Computed values

monoclinic (P21/c) ZrO2 with Tm on 6.25% of the cation sites and compensating vacancies on 1.56% of the O sites (stress-free, one quasi-random Zr30Tm2O63 cell) was studied in r2SCAN+rVV10, where its mass per unit volume equals 5.999 g/cm³ and its ω_eff of the polar phonons equals 345 cm^-1. neutral Si–O bond hydrolysis in Si(OH)F₂–OSiH₃ (SiO₂ cluster model) in water (+4 explicit H2O, pure H2O, associative) was studied in ωB97M-V/SMD//B3LYP-D4 (remark: this method missed its lab check), where its electronic energy ΔE of the prereaction complex referenced to the free reactants equals -39.0 kJ mol⁻¹, its TS1 electronic energy relative to the free reactants (Si-O bond forms) equals -33.3 kJ mol⁻¹, its electronic energy of formation of the first intermediate (adduct) from the isolated reactants equals -43.3 kJ mol⁻¹, its electronic energy of the second transition state (hydrogen transfer) with respect to the isolated reactants equals -34.0 kJ mol⁻¹, its INT2 (adduct) electronic energy relative to infinitely separated reactants equals -48.0 kJ mol⁻¹ and its electronic energy of the third transition state (hydrogen transfer) with respect to the separated reactants equals -19.2 kJ mol⁻¹.